DFT results

Formula  Space group  Theory  Remark  m_e* [m0]
Mg5Se4Te  R3m, no. 160  AM05  -  0.19
TiSn2SSe5  P3m1, no. 156  mBEEF  -  0.74
Li2CoSnS4  I-42m, no. 121  r²SCAN  -  0.92
AuGaTeSe  I212121, no. 24  HSE  -  0.03
InGaGe2O7  Imma  r²SCAN  -  0.23
Al2BP3  I-4m2, no. 119  GGA-PBEsol  -  0.33
BaSrCu2S2F2  P4mm, no. 99  r²SCAN+D4  -  0.52
Sr4PbTe5  I4/m  GLLB-SC  doubtful  0.24
Cs2SrZnI2Br4  I4/mmm, no. 139  TASK  -  0.43
CsAlSe3  Cc, no. 9  BEEF-vdW  -  1.29
CsNaOsO4  I-4, no. 82  GGA-PBEsol  doubtful: two programs disagree under PBEsol  3.62
Sb4O4SeS  Pm, no. 6  LDA  doubtful  0.42
Sr3Sc2O5Te  P4/mmm, no. 123  r²SCAN  -  0.48
Ga3ScO6  R-3, no. 148  GGA-PBEsol  -  0.28
ScInN2  Pmn21, no. 31  TASK  -  0.38
Cs2SnCl2I2  I4/mmm, no. 139  WC  -  0.28
Ba2Cd2O2SeTe  P3m1, no. 156  GGA-PBEsol  -  0.20
CsSrCO3F  P-6m2, no. 187  r²SCAN  -  0.53
La2OTe2  Ibam, no. 72  r²SCAN+D3(BJ)-ATM  -  0.38
Al5AsSb4  Imm2  r²SCAN  -  0.38
Hf2ZrSnSe8  P3m1, no. 156  r²SCAN+D3(BJ)  -  0.49
Na2HgSnCl6  R3, no. 146  HSE  -  0.71
NaCd2GaSe3S  Cm, no. 8  GGA-PBEsol  -  0.13
Sr2MgS3  P-3m1, no. 164  GLLB-SC  -  0.47